Relaxed structures from a DFT study of a neutral Ge atom on In's site in clean InP(110)

They can include metastable forms and reference structures, such as a clean host or a free molecule. Learned potentials proposed many of the starting structures, and made any amorphous part.

A slab (GeH12In53P54, net moment 1 μB), relaxed in r2SCAN+rVV10 with the first 24 atoms held:
120
Lattice="12.4857 0 0 0 11.7716 0 0 0 30" pbc="T T F"
H 0 1.01 6
H 4.162 1.01 6
H 8.324 1.01 6
H 0 6.896 6
H 4.162 6.896 6
H 8.324 6.896 6
H 2.081 3.589 6.261
H 6.243 3.589 6.261
H 10.405 3.589 6.261
H 2.081 9.475 6.261
H 6.243 9.475 6.261
H 10.405 9.475 6.261
In 0 0 7.429
In 4.162 0 7.429
In 8.324 0 7.429
P 2.081 4.414 7.429
P 6.243 4.414 7.429
P 10.405 4.414 7.429
In 0 5.886 7.429
In 4.162 5.886 7.429
In 8.324 5.886 7.429
P 2.081 10.3 7.429
P 6.243 10.3 7.429
P 10.405 10.3 7.429
P 0 1.381 9.542
P 4.162 1.381 9.541
P 8.324 1.381 9.542
In 2.081 2.853 9.463
In 6.243 2.853 9.463
In 10.405 2.854 9.465
P 0 7.268 9.541
P 4.162 7.269 9.541
P 8.324 7.268 9.541
In 2.08 8.74 9.465
In 6.243 8.74 9.465
In 10.405 8.741 9.465
P 2.081 4.317 11.56
P 6.243 4.317 11.56
P 10.405 4.315 11.565
In -0.001 5.787 11.605
In 4.162 5.788 11.605
In 8.324 5.787 11.605
P 2.08 10.202 11.565
P 6.243 10.202 11.565
P 10.405 10.203 11.565
In 0 11.674 11.608
In 4.162 11.673 11.606
In 8.324 11.674 11.608
P 0 1.381 13.677
P 4.162 1.381 13.673
P 8.323 1.381 13.677
In 2.081 2.852 13.651
In 6.243 2.852 13.651
In 10.405 2.851 13.658
P -0.001 7.264 13.674
P 4.162 7.266 13.673
P 8.325 7.264 13.674
In 2.08 8.735 13.656
In 6.244 8.735 13.656
In 10.405 8.736 13.655
P 2.08 4.32 15.738
P 6.244 4.32 15.738
In 4.162 5.793 15.747
In 8.328 5.79 15.748
In 12.482 5.79 15.748
P 2.08 10.202 15.747
P 6.244 10.202 15.747
P 10.405 10.203 15.744
In -0.001 11.673 15.749
In 4.162 11.671 15.742
In 8.325 11.673 15.749
P 10.405 4.311 15.753
P 0.001 1.373 17.827
P 4.162 1.379 17.813
P 8.323 1.373 17.827
In 2.078 2.847 17.823
In 6.246 2.847 17.823
P 4.162 7.274 17.819
P 8.329 7.278 17.815
P 12.481 7.278 17.815
In 2.081 8.745 17.845
In 6.243 8.745 17.845
In 10.405 2.849 17.851
In 10.405 8.76 17.851
P 2.072 4.307 19.907
P 6.252 4.307 19.907
P 10.405 4.304 19.944
In 4.162 5.757 19.861
In 8.33 5.794 19.872
In 12.48 5.794 19.872
In 0.016 11.685 19.909
In 4.162 11.669 19.874
In 8.308 11.685 19.909
P 2.089 10.176 19.957
P 6.235 10.176 19.957
P 10.405 10.213 19.95
P 0.027 1.423 21.998
P 4.162 1.384 21.967
P 8.297 1.423 21.998
P 4.162 7.178 21.989
P 8.326 7.285 21.961
P 12.484 7.285 21.961
In 2.127 2.909 22.062
In 6.196 2.909 22.062
In 10.405 2.866 22.093
In 2.104 8.718 22.1
In 6.22 8.718 22.1
In 10.405 8.759 22.085
In 0.04 5.408 23.643
In 8.284 5.408 23.643
In 0.009 11.273 23.63
In 4.162 11.267 23.637
In 8.315 11.273 23.63
Ge 4.162 5.702 23.832
P 2.276 4.322 24.195
P 6.048 4.322 24.195
P 10.405 4.179 24.301
P 2.084 10.027 24.303
P 6.24 10.027 24.303
P 10.405 10.05 24.298

A slab (GeH12In53P54, net moment 1 μB), relaxed in r2SCAN+rVV10 with the first 24 atoms held:
120
Lattice="12.4857 0 0 0 11.7716 0 0 0 30" pbc="T T F"
H 0 1.01 6
H 4.162 1.01 6
H 8.324 1.01 6
H 0 6.896 6
H 4.162 6.896 6
H 8.324 6.896 6
H 2.081 3.589 6.261
H 6.243 3.589 6.261
H 10.405 3.589 6.261
H 2.081 9.475 6.261
H 6.243 9.475 6.261
H 10.405 9.475 6.261
In 0 0 7.429
In 4.162 0 7.429
In 8.324 0 7.429
P 2.081 4.414 7.429
P 6.243 4.414 7.429
P 10.405 4.414 7.429
In 0 5.886 7.429
In 4.162 5.886 7.429
In 8.324 5.886 7.429
P 2.081 10.3 7.429
P 6.243 10.3 7.429
P 10.405 10.3 7.429
P 0 1.383 9.54
P 4.162 1.384 9.539
P 8.324 1.381 9.541
In 2.081 2.856 9.467
In 6.244 2.855 9.465
In 10.404 2.854 9.465
P 0 7.267 9.542
P 4.162 7.266 9.543
P 8.324 7.268 9.542
In 2.081 8.739 9.465
In 6.243 8.739 9.465
In 10.405 8.74 9.465
P 2.081 4.317 11.569
P 6.244 4.318 11.563
P 10.404 4.316 11.563
In -0.001 5.787 11.607
In 4.162 5.788 11.61
In 8.325 5.789 11.608
P 2.081 10.203 11.563
P 6.242 10.201 11.564
P 10.406 10.202 11.564
In 0 11.674 11.602
In 4.162 11.674 11.601
In 8.323 11.671 11.604
P -0.001 1.384 13.667
P 4.164 1.385 13.665
P 8.323 1.374 13.674
In 2.081 2.853 13.664
In 6.248 2.853 13.655
In 10.4 2.851 13.655
P 0.001 7.264 13.676
P 4.161 7.265 13.681
P 8.325 7.267 13.677
In 2.08 8.736 13.654
In 6.243 8.734 13.656
In 10.406 8.736 13.656
P 6.248 4.327 15.741
P 10.402 4.322 15.742
P 2.082 10.202 15.744
In 4.165 11.67 15.726
In 8.323 11.666 15.746
In 12.483 11.669 15.729
P 2.08 4.321 15.759
In 4.163 5.79 15.756
In 8.328 5.804 15.76
In 12.482 5.794 15.754
P 6.239 10.193 15.751
P 10.407 10.195 15.751
P 4.174 1.387 17.789
P 8.322 1.387 17.806
P 12.476 1.39 17.791
In 2.083 2.833 17.835
In 6.251 2.871 17.836
In 10.396 2.869 17.841
P 0.012 7.244 17.841
P 4.145 7.253 17.842
P 8.33 7.293 17.829
In 2.07 8.737 17.839
In 6.231 8.74 17.857
In 10.43 8.748 17.863
In 0.022 11.688 19.847
In 4.151 11.667 19.835
P 6.251 4.335 19.925
P 10.396 4.338 19.921
In 4.16 5.792 19.925
In 8.326 5.837 19.909
P 2.081 10.182 19.938
In 8.325 11.683 19.871
P 2.073 4.241 19.99
In 12.478 5.802 19.958
P 6.238 10.196 19.95
P 10.419 10.213 19.954
P 0.116 1.521 21.888
P 4.046 1.493 21.864
P 8.356 1.454 21.915
Ge 2.073 2.872 21.949
P 12.483 7.235 22.041
P 4.143 7.283 22.016
P 8.332 7.298 22.025
In 6.234 2.882 22.052
In 10.459 2.984 22.101
In 2.036 8.744 22.101
In 6.235 8.76 22.111
In 10.448 8.758 22.104
In 4.159 5.29 23.567
In 0.056 11.392 23.588
In 4.114 11.375 23.567
In 8.33 11.352 23.583
In 8.346 5.364 23.668
P 2.049 3.955 23.974
In 0.015 5.61 24.073
P 10.444 10.175 24.247
P 6.241 4.124 24.291
P 10.406 4.132 24.341
P 2.084 10.106 24.284
P 6.214 10.172 24.25

A slab (GeH12In53P54, net moment 1 μB), relaxed in r2SCAN+rVV10 with the first 24 atoms held:
120
Lattice="12.4857 0 0 0 11.7716 0 0 0 30" pbc="T T F"
H 0 1.01 6
H 4.162 1.01 6
H 8.324 1.01 6
H 0 6.896 6
H 4.162 6.896 6
H 8.324 6.896 6
H 2.081 3.589 6.261
H 6.243 3.589 6.261
H 10.405 3.589 6.261
H 2.081 9.475 6.261
H 6.243 9.475 6.261
H 10.405 9.475 6.261
In 0 0 7.429
In 4.162 0 7.429
In 8.324 0 7.429
P 2.081 4.414 7.429
P 6.243 4.414 7.429
P 10.405 4.414 7.429
In 0 5.886 7.429
In 4.162 5.886 7.429
In 8.324 5.886 7.429
P 2.081 10.3 7.429
P 6.243 10.3 7.429
P 10.405 10.3 7.429
P 0 1.382 9.542
P 4.162 1.383 9.541
P 8.323 1.382 9.542
In 2.081 2.855 9.465
In 6.243 2.855 9.465
In 10.405 2.854 9.465
P -0.001 7.267 9.542
P 4.162 7.267 9.543
P 8.324 7.267 9.542
In 2.081 8.739 9.464
In 6.243 8.739 9.464
In 10.405 8.739 9.465
P 2.08 4.319 11.564
P 6.244 4.319 11.564
P 10.405 4.312 11.567
In 4.162 5.789 11.61
In 8.327 5.789 11.608
In 12.482 5.789 11.608
P 2.081 10.202 11.562
P 6.243 10.202 11.562
P 10.405 10.204 11.562
In 0 11.673 11.606
In 4.162 11.672 11.603
In 8.323 11.673 11.606
In 2.079 2.845 13.649
In 6.244 2.845 13.649
P 0.003 1.372 13.678
P 4.162 1.376 13.673
P 8.321 1.372 13.678
In 10.405 2.842 13.658
P 4.162 7.271 13.68
P 8.329 7.273 13.672
P 12.48 7.273 13.672
In 2.079 8.739 13.655
In 6.245 8.739 13.655
In 10.405 8.755 13.664
P 2.076 4.319 15.733
P 6.248 4.319 15.733
P 10.405 4.313 15.742
In 4.162 5.774 15.737
In 8.329 5.791 15.739
In 12.48 5.791 15.739
In 4.162 11.67 15.745
P 2.089 10.187 15.757
P 6.234 10.187 15.757
P 10.405 10.229 15.754
In 0.017 11.686 15.768
In 8.306 11.686 15.768
P 0.023 1.418 17.831
P 4.162 1.385 17.812
P 8.301 1.418 17.831
In 2.114 2.893 17.848
In 6.21 2.893 17.848
In 10.405 2.865 17.848
P 8.329 7.27 17.807
P 12.48 7.27 17.807
In 10.405 8.756 17.841
P 4.162 7.185 17.875
In 2.087 8.719 17.855
In 6.237 8.719 17.854
P 10.405 4.31 19.942
P 2.215 4.414 19.929
P 6.108 4.414 19.929
In 0.013 5.812 19.884
Ge 4.162 5.821 19.86
In 8.31 5.812 19.884
P 2.086 10.188 19.924
P 6.238 10.188 19.924
P 10.405 10.201 19.931
In 0.005 11.685 19.881
In 4.162 11.682 19.879
In 8.318 11.685 19.881
P 4.162 7.112 21.85
P 0.047 1.437 21.938
P 8.276 1.437 21.938
P 4.162 1.403 21.964
P 8.328 7.262 21.982
P 12.481 7.262 21.982
In 2.117 8.681 22.025
In 6.207 8.681 22.025
In 10.405 2.845 22.092
In 2.142 2.952 22.122
In 6.181 2.952 22.122
In 10.405 8.748 22.078
In 4.162 11.247 23.596
In 0.028 11.277 23.569
In 8.296 11.277 23.569
In 0.005 5.364 23.662
In 8.318 5.364 23.662
In 4.161 5.612 23.948
P 2.091 9.986 24.231
P 6.232 9.986 24.231
P 10.404 4.134 24.304
P 2.087 4.172 24.335
P 6.236 4.172 24.335
P 10.405 10.087 24.257

A slab (GeH12In53P54, net moment 1 μB), relaxed in r2SCAN+rVV10 with the first 24 atoms held:
120
Lattice="12.4857 0 0 0 11.7716 0 0 0 30" pbc="T T F"
H 0 1.01 6
H 4.162 1.01 6
H 8.324 1.01 6
H 0 6.896 6
H 4.162 6.896 6
H 8.324 6.896 6
H 2.081 3.589 6.261
H 6.243 3.589 6.261
H 10.405 3.589 6.261
H 2.081 9.475 6.261
H 6.243 9.475 6.261
H 10.405 9.475 6.261
In 0 0 7.429
In 4.162 0 7.429
In 8.324 0 7.429
P 2.081 4.414 7.429
P 6.243 4.414 7.429
P 10.405 4.414 7.429
In 0 5.886 7.429
In 4.162 5.886 7.429
In 8.324 5.886 7.429
P 2.081 10.3 7.429
P 6.243 10.3 7.429
P 10.405 10.3 7.429
P 0 1.382 9.542
P 4.162 1.383 9.541
P 8.324 1.382 9.542
In 2.081 2.855 9.466
In 6.243 2.855 9.466
In 10.405 2.854 9.465
P 0 7.267 9.541
P 4.162 7.267 9.542
P 8.324 7.267 9.541
In 2.081 8.739 9.464
In 6.243 8.739 9.464
In 10.405 8.74 9.465
P 2.08 4.317 11.565
P 6.244 4.317 11.565
P 10.405 4.315 11.564
In 4.162 5.788 11.608
In 8.326 5.789 11.607
In 12.484 5.789 11.606
P 2.081 10.202 11.562
P 6.243 10.202 11.562
P 10.405 10.203 11.564
In 0 11.673 11.607
In 4.162 11.672 11.605
In 8.324 11.673 11.607
P 0.001 1.376 13.677
P 4.162 1.377 13.674
P 8.323 1.376 13.677
In 2.08 2.847 13.653
In 6.244 2.847 13.653
In 10.405 2.846 13.654
P 4.162 7.268 13.677
P 8.327 7.27 13.673
P 12.482 7.27 13.673
In 2.08 8.737 13.654
In 6.244 8.737 13.654
In 10.405 8.749 13.663
P 2.079 4.317 15.742
P 6.245 4.317 15.742
P 10.405 4.311 15.743
In 4.162 5.781 15.742
In 8.328 5.787 15.739
In 12.482 5.787 15.739
P 2.085 10.195 15.749
P 6.239 10.195 15.749
In 4.162 11.671 15.745
P 10.405 10.219 15.755
In 0.011 11.685 15.762
In 8.313 11.685 15.762
P 0.019 1.406 17.832
P 4.162 1.382 17.816
P 8.305 1.406 17.832
In 10.405 2.856 17.845
P -0.001 7.264 17.809
P 8.325 7.264 17.809
In 2.087 8.725 17.84
In 6.237 8.725 17.84
In 10.405 8.742 17.839
In 2.107 2.883 17.855
In 6.218 2.883 17.855
P 4.162 7.215 17.856
Ge 4.162 5.799 19.846
P 10.405 4.3 19.94
P 2.19 4.38 19.949
P 6.134 4.38 19.948
In 0.016 5.791 19.876
In 8.309 5.791 19.876
P 2.086 10.183 19.922
P 6.238 10.183 19.922
P 10.405 10.191 19.93
In 0.004 11.673 19.881
In 4.162 11.677 19.881
In 8.32 11.673 19.881
P 4.162 7.145 21.845
P 0.027 1.395 21.962
P 4.162 1.394 21.971
P 8.298 1.395 21.962
P 8.329 7.259 21.966
P 12.481 7.259 21.966
In 2.104 8.691 22.03
In 6.22 8.691 22.03
In 10.405 2.838 22.086
In 2.109 2.907 22.106
In 6.215 2.907 22.106
In 10.405 8.742 22.073
In 8.328 5.371 23.64
In 12.482 5.371 23.64
In 0.016 11.242 23.597
In 4.162 11.241 23.6
In 8.309 11.242 23.597
In 4.162 5.451 23.726
P 2.096 9.975 24.247
P 6.228 9.975 24.247
P 10.405 4.132 24.3
P 2.081 4.169 24.322
P 6.243 4.169 24.322
P 10.405 10.033 24.284

A slab (GeH12In53P54, net moment 1 μB), relaxed in r2SCAN+rVV10 with the first 24 atoms held:
120
Lattice="12.4857 0 0 0 11.7716 0 0 0 30" pbc="T T F"
H 0 1.01 6
H 4.162 1.01 6
H 8.324 1.01 6
H 0 6.896 6
H 4.162 6.896 6
H 8.324 6.896 6
H 2.081 3.589 6.261
H 6.243 3.589 6.261
H 10.405 3.589 6.261
H 2.081 9.475 6.261
H 6.243 9.475 6.261
H 10.405 9.475 6.261
In 0 0 7.429
In 4.162 0 7.429
In 8.324 0 7.429
P 2.081 4.414 7.429
P 6.243 4.414 7.429
P 10.405 4.414 7.429
In 0 5.886 7.429
In 4.162 5.886 7.429
In 8.324 5.886 7.429
P 2.081 10.3 7.429
P 6.243 10.3 7.429
P 10.405 10.3 7.429
P 0 1.382 9.541
P 4.162 1.382 9.541
P 8.324 1.381 9.542
In 2.081 2.856 9.469
In 6.243 2.854 9.464
In 10.404 2.854 9.464
P 0 7.267 9.542
P 4.161 7.267 9.542
P 8.324 7.269 9.541
In 2.081 8.739 9.464
In 6.242 8.74 9.465
In 10.406 8.74 9.465
P 2.081 4.315 11.575
P 6.243 4.319 11.561
P 10.404 4.319 11.561
In 0.002 5.788 11.607
In 4.16 5.788 11.607
In 8.324 5.792 11.606
P 2.081 10.201 11.564
P 6.241 10.2 11.566
P 10.406 10.2 11.566
In 0 11.672 11.604
In 4.162 11.672 11.604
In 8.324 11.669 11.604
In 6.245 2.851 13.649
In 10.402 2.851 13.649
P 4.163 1.383 13.671
P 8.324 1.379 13.67
P 12.484 1.383 13.67
In 2.081 2.849 13.67
P 0.005 7.257 13.681
P 4.156 7.257 13.682
P 8.324 7.272 13.675
In 2.081 8.734 13.654
In 6.236 8.737 13.662
In 10.412 8.738 13.662
P 6.243 4.315 15.74
P 10.404 4.316 15.739
In 8.324 5.79 15.741
P 2.081 10.205 15.743
P 6.235 10.217 15.747
P 10.414 10.217 15.747
In 8.324 11.677 15.744
P 2.08 4.265 15.811
In 0.008 5.772 15.752
In 4.153 5.772 15.753
In 0.013 11.693 15.75
In 4.15 11.692 15.75
P 0.075 1.442 17.809
P 4.089 1.439 17.809
P 8.324 1.393 17.809
Ge 2.082 2.858 17.831
In 6.228 2.859 17.836
In 10.42 2.86 17.836
P 0 7.271 17.807
P 4.161 7.271 17.807
P 8.324 7.274 17.809
In 2.081 8.743 17.836
In 6.242 8.747 17.835
In 10.406 8.747 17.835
P 2.08 4.255 19.854
P 6.243 4.302 19.934
P 10.404 4.303 19.934
In 0.006 5.773 19.852
In 4.154 5.772 19.852
In 8.323 5.79 19.867
P 2.082 10.194 19.929
P 6.236 10.204 19.924
P 10.413 10.205 19.923
In 0.013 11.692 19.856
In 4.151 11.691 19.857
In 8.324 11.678 19.865
P 0.004 7.27 21.944
P 4.158 7.269 21.943
P 4.164 1.389 21.957
P 8.324 1.385 21.964
P 12.483 1.389 21.957
In 2.08 2.858 22.048
P 8.324 7.282 21.954
In 6.246 2.861 22.082
In 10.402 2.861 22.082
In 2.081 8.746 22.074
In 6.237 8.752 22.066
In 10.41 8.753 22.066
In -0.001 5.387 23.615
In 4.164 5.388 23.615
In 8.324 5.394 23.623
In 0.001 11.27 23.624
In 4.161 11.271 23.624
In 8.323 11.268 23.632
P 2.082 4.146 24.266
P 6.244 4.157 24.293
P 10.405 4.157 24.294
P 2.081 10.034 24.291
P 6.239 10.032 24.29
P 10.408 10.032 24.29

A slab (GeH12In53P54, net moment 1 μB), relaxed in r2SCAN+rVV10 with the first 24 atoms held:
120
Lattice="12.4857 0 0 0 11.7716 0 0 0 30" pbc="T T F"
H 0 1.01 6
H 4.162 1.01 6
H 8.324 1.01 6
H 0 6.896 6
H 4.162 6.896 6
H 8.324 6.896 6
H 2.081 3.589 6.261
H 6.243 3.589 6.261
H 10.405 3.589 6.261
H 2.081 9.475 6.261
H 6.243 9.475 6.261
H 10.405 9.475 6.261
In 0 0 7.429
In 4.162 0 7.429
In 8.324 0 7.429
P 2.081 4.414 7.429
P 6.243 4.414 7.429
P 10.405 4.414 7.429
In 0 5.886 7.429
In 4.162 5.886 7.429
In 8.324 5.886 7.429
P 2.081 10.3 7.429
P 6.243 10.3 7.429
P 10.405 10.3 7.429
P 0 1.385 9.539
P 4.162 1.385 9.539
P 8.324 1.38 9.541
In 2.081 2.856 9.472
In 6.245 2.853 9.462
In 10.403 2.853 9.462
P 0.004 7.259 9.547
P 4.157 7.26 9.546
P 8.324 7.273 9.541
In 2.081 8.737 9.463
In 6.237 8.742 9.469
In 10.411 8.742 9.469
P 2.081 4.27 11.618
P 6.243 4.316 11.559
P 10.404 4.316 11.559
In 0.008 5.772 11.61
In 4.154 5.772 11.61
In 8.324 5.79 11.602
P 2.081 10.203 11.56
P 6.232 10.216 11.565
P 10.415 10.215 11.565
In 0.014 11.691 11.612
In 4.148 11.691 11.612
In 8.324 11.673 11.606
Ge 2.08 2.853 13.644
In 6.227 2.851 13.649
In 10.42 2.851 13.649
In 2.081 8.735 13.648
In 6.24 8.74 13.648
In 10.407 8.74 13.648
P 0.073 1.433 13.669
P 4.088 1.434 13.669
P 8.323 1.387 13.667
P 0.001 7.264 13.666
P 4.161 7.264 13.666
P 8.324 7.27 13.667
P 2.081 4.26 15.666
P 6.244 4.314 15.738
P 10.404 4.314 15.739
In 0.01 5.768 15.723
In 4.152 5.768 15.723
In 8.324 5.789 15.735
P 2.081 10.203 15.735
P 6.234 10.215 15.73
P 10.413 10.214 15.73
In 0.012 11.689 15.728
In 4.149 11.69 15.728
In 8.323 11.675 15.733
P 4.163 1.385 17.805
P 8.323 1.381 17.806
P 12.484 1.385 17.805
In 2.081 2.852 17.814
In 6.245 2.856 17.836
In 10.402 2.855 17.836
P 0.005 7.258 17.792
P 4.156 7.258 17.792
P 8.323 7.273 17.802
In 2.081 8.737 17.83
In 6.235 8.741 17.821
In 10.411 8.741 17.822
P 2.08 4.302 19.915
P 6.243 4.306 19.93
P 10.404 4.306 19.93
In 0.001 5.787 19.86
In 4.16 5.787 19.86
In 8.323 5.791 19.863
P 2.081 10.187 19.926
P 6.241 10.185 19.924
P 10.406 10.185 19.924
In 0 11.67 19.863
In 4.162 11.67 19.864
In 8.324 11.668 19.864
P 0 1.387 21.955
P 4.161 1.387 21.955
P 8.323 1.386 21.956
P 0 7.272 21.954
P 4.161 7.273 21.954
P 8.323 7.274 21.957
In 2.08 2.863 22.067
In 6.243 2.86 22.075
In 10.404 2.86 22.074
In 2.08 8.746 22.074
In 6.241 8.746 22.073
In 10.405 8.746 22.073
In 0 5.385 23.622
In 4.162 5.385 23.622
In 8.324 5.385 23.624
In 0 11.271 23.623
In 4.161 11.271 23.623
In 8.323 11.27 23.624
P 2.081 4.149 24.286
P 6.242 4.149 24.291
P 10.405 4.149 24.291
P 2.081 10.035 24.29
P 6.242 10.035 24.29
P 10.405 10.035 24.29
